| crystal | symmetry | system | method | result |
|---|---|---|---|---|
| Zr2TiCr12Fe | P-6m2, No. 187 | - | GGA-PBE | largest local magnetic moment (spin contribution) 0.180 μB |
| ordered AlP0.5As0.25Sb0.25 | Cm, No. 8 | - | GFN1-xTB (tight binding) | incompressibility 70 GPa |
| Cs2Pt (cesium platinide) | P6_3/mmc, No. 194 | - | r²SCAN | theoretical band gap Eg 1.95 eV |
| Ti2InN | P63/mmc | +1.5% uniaxial strain along [0001] | DFT-LDA | density of electronic states g(E) within roughly 0.2 eV on either side of the Fermi level 0.516 states/eV per atom; strain energy per atom 1.700 meV/atom; uniaxial stress (+ tensile, − compressive) 2.961 GPa |